compound, symmetry, case, functional, remark, result
AsGa, -, "Zr_Ga defect, in its lowest form at each charge", DD-r²SCAN, -, "principal value of the isotropic elastic dipole tensor, P, for q = +1 and EF = E_VBM (positive = expansive) 6.9 eV"
amorphous 3:1:1 indium-gallium-zinc oxide, -, "In atom (neighbours O at 2.10, 2.11, 2.12, 2.22 and 2.26 Å; nearest metal Zn at 3.04 Å), defect-free, quenched sample 7", r2SCAN, not checked against measurements; a learned potential made the glass, initial-state In 1s core-level binding energy shift relative to the In average in the defect-free film 0.38 eV
"SiF3 adsorbate on RuSi(110) in the CsCl structure, terminated by both Ru and Si, carrying 12.3 preadsorbed F per nm²", -, 0.97 nm² cell, rev-vdW-DF2, the surface itself rearranges; the layer rearranges into a lower form than its reference; an adsorbed state may be short-lived; the layer has a lower arrangement that the search missed; may include a further rebuilding of the surface, "nearest surface Ru distance from adsorbate Si 2.45 Å; r_max(F–Si), adsorbate-internal bonds 1.63 Å"
reaction Ni(EtCp)2* → Ni(EtCp)* + (EtCp)* on Ni/Si-terminated NiSi(111) precovered with 2.6 H per nm², -, 1.54 nm² cell, rev-vdW-DF2, DFT didn't follow the whole path, Ni-C bond length in the transition state (breaking bond) 2.92 Å; magnitude of the TS imaginary frequency with the slab atoms held fixed 72 cm⁻¹; net charge on the adsorbate at the saddle point (Bader partitioning) -1.51 e; zero-point energy contribution to the forward activation barrier -0.09 eV
SiH2I2* dissociation into SiH2I* and I* on Si-terminated TaSi2(10-12) with 9.2 preadsorbed Cl atoms per nm², -, 1.53 nm² cell, harmonic transition-state theory on r²SCAN+rVV10//rev-vdW-DF2, "the same calculation in rev-vdW-DF2 missed its lab check on clean surfaces' barriers; the layer has a lower arrangement that the search missed; the barrier may be too high, as the path starts above the reactants' lowest state; the surface itself rearranges; counts from the reactant's rearranged layer; the top may be too high, as its layer is in a higher form than the reactant's; may include a further rebuilding of the surface; the layer is metastable; DFT didn't follow the whole path", "log10 γ (reaction probability per gas-phase collision with the surface, no blocking by the layer, 300 °C) -25.7"
reaction CH3OH* → CH2OH* + H* on Ru(0001) precovered with 2.9 TMM per nm², -, "1.02 nm² cell, tmm: trimethylenemethane", rev-vdW-DF2, not checked against measurements, ΔE_rxn (species adsorbed separately) 0.19 eV
monoclinic HfO2, P21/c, "W on Hf's site next to a vacancy of Hf, net spin 1 μB at charge +1 and 0 μB at charge 0, in a metastable form at charge 0", HSE06, one charge is never the lowest (negative U); such values missed their lab check, "energy released on relaxing charge state +1 from the equilibrium geometry of charge state 0 to its own 1.48 eV; Huang–Rhys factor on the q = +1 potential energy surface, starting from the q = 0 structure 44; effective mode energy in charge state +1, one-dimensional +1/0 configuration coordinate 29 meV; energy released on relaxing charge state 0 from the equilibrium geometry of charge state +1 to its own 1.60 eV; Huang–Rhys factor on the q = 0 potential energy surface, starting from the q = +1 structure 47; effective mode energy in charge state 0, one-dimensional +1/0 configuration coordinate 30 meV"
amorphous 1:3:6 indium-gallium-zinc oxide, -, "O atom (bonded to 1 Ga and 2 Zn; 3.93 Å from the defect) at an O vacancy with one H 2.9 Å away (charge -1; as H on metal; the missing O was bonded to 1 Ga and 2 Zn; the metals nearest to the vacant site are Ga at 1.5 Å, Zn at 1.7 Å, Zn at 1.8 Å, Zn at 2.7 Å and Ga at 3.3 Å)", r2SCAN, "such values missed their lab check; a learned potential made the glass; metals trap two of the electrons, and in HSE06 such forms are almost never as stable as charge +1", ¹⁷O quadrupole coupling C_Q (eQV_zz/h) 5.59 MHz; η (EFG) 0.49